Simulation summary

The (001) surface of Ag3Te2 (P-421m) (20.5 Å film) was studied in MS-B86bl, where its work function Φ equals 4.89 eV.